{"formula": "Cd3HgZn2Te6", "sg": "P3m1", "xc": "DFT-PBEsol", "remark": "without LO-TO splitting", "maximum zone-center phonon frequency (no LO-TO splitting) [cm-1]": 188}
{"formula": "CoAl4", "sg": "R-3m", "xc": "EAM (force field)", "remark": "without LO-TO splitting", "maximum zone-center phonon frequency (no LO-TO splitting) [cm-1]": 292}
{"formula": "Ru2AuAl3", "sg": "Cmmm", "xc": "DFT-r2SCAN", "remark": "without LO-TO splitting", "maximum zone-center phonon frequency (no LO-TO splitting) [cm-1]": 346}
{"formula": "SrPt3Ag2", "sg": "P6/mmm", "xc": "DFT-PBEsol", "remark": "without LO-TO splitting", "maximum zone-center phonon frequency (no LO-TO splitting) [cm-1]": 221}
{"formula": "Ca2PF", "sg": "Pmmn", "xc": "DFT-r2SCAN", "remark": "without LO-TO splitting", "maximum zone-center phonon frequency (no LO-TO splitting) [cm-1]": 347}
{"formula": "ZnAlGaSe2STe", "sg": "P1", "xc": "PET-MAD-S 1.6 (machine-learned potential)", "remark": "without LO-TO splitting", "maximum zone-center phonon frequency (no LO-TO splitting) [cm-1]": 397}
{"formula": "Ba2PdH4", "sg": "I4/mmm", "xc": "DFT-PBEsol", "remark": "without LO-TO splitting", "maximum zone-center phonon frequency (no LO-TO splitting) [cm-1]": 1732}
{"formula": "FeCuAl", "sg": "P4/nmm", "xc": "DFT-HSE06", "remark": "without LO-TO splitting", "maximum zone-center phonon frequency (no LO-TO splitting) [cm-1]": 298}
{"formula": "Ag6TeSe6", "sg": "R-3m", "xc": "DFT-r2SCAN", "remark": "without LO-TO splitting", "maximum zone-center phonon frequency (no LO-TO splitting) [cm-1]": 205}
{"formula": "La3ZnIn2", "sg": "P4/mmm", "case": "under biaxial strain of +1.5% in the (001) plane", "xc": "DFT-PBEsol", "remark": "without LO-TO splitting", "maximum zone-center phonon frequency (no LO-TO splitting) [cm-1]": 116}
{"formula": "In5P4Sb", "sg": "Cm", "case": "ε_[100] = +3%, uniaxial", "xc": "DFT-PBEsol", "remark": "without LO-TO splitting", "maximum zone-center phonon frequency (no LO-TO splitting) [cm-1]": 315}
{"formula": "V4Ni", "sg": "C2/m", "case": "under biaxial strain of -1.5% in the (001) plane", "xc": "DFT-PBEsol", "remark": "without LO-TO splitting", "maximum zone-center phonon frequency (no LO-TO splitting) [cm-1]": 297}